Computed values

Ti3In in P4/mmm was studied in MS-PBEl, where its average DOS within approximately ±0.2 eV of the Fermi level equals 0.938 states/eV per atom and its Fermi-surface average of vF equals 2.591 10⁵ m/s.